DFT results

Formula & Space group & System & Functional & Result \\
\hline
SrNi2Si2N & I4/mmm & - & SOGGA11 & DOS within ~0.4 eV of EF 0.365 states/eV per atom \\
Hf6GaBi2 & P-62m & neutral Hf vacancy (11-fold site), 27-atom cell, from the pure elements & MACE-MPA-0 (machine-learned potential) & defect formation energy 1.7 eV \\
ruthenium nitride RuN2 & Pnnm, no. 58 & (001) slab, 6.7 Å thick film & optPBE-vdW & vacuum work function 4.3 eV \\
Zr4Al intermetallic & I4/m, no. 87 & (110) slab, 19.8 Å thick film & GGA-PBEsol & surface formation energy 2.1 J/m^2 \\
LaYPt2 intermetallic & Amm2, no. 38 & (010) slab, 5.7 Å thick film & GGA-PBEsol & surface formation energy 1.4 J/m^2 \\
Ca3LaNi8 & R3m & - & HISS & DOS within ~0.4 eV of EF 0.413 states/eV per atom \\
zirconium titanium vanadium nitride Zr3TiV8N4 & I4mm, no. 107 & - & SG4 & volume 12 A^3/atom \\
2H-BaNiO3 & P63/mmc & Ca substituting for Ni, 1 in 6 & r2SCAN meta-GGA & cell length a 5.673 angstrom; unit cell dimension c 4.999 angstrom; mean dopant-site bond length (CN = 6) 2.248 angstrom; relative change in mean atomic volume 5.502 % \\